Simulation summary

| crystal | space group | functional | mean electron effective mass [electron masses] |
|---|---|---|---|
| MgPo | F-43m | PBEsol+SOC | 0.04 |